At the ωB97X-D3(BJ) level, the gas-phase formation of Ti(CH$_3$CH$_2$O)Cl$_3$ and HCl from TiCl$_4$ and CH$_3$CH$_2$OH by protonolysis shows a length of the reacting Ti–Cl bond in the first reactant of 2.16 Å, a Mayer bond index for the Ti-Cl bond that reacts in the first reactant of 1.20, a q(Ti) (Hirshfeld, reactant 1) of 0.42 e, a length of the reacting H–O bond in the second reactant of 0.96 Å and a Mayer's bond order for the reacting hydrogen-oxygen bond in the second-listed reactant of 0.98.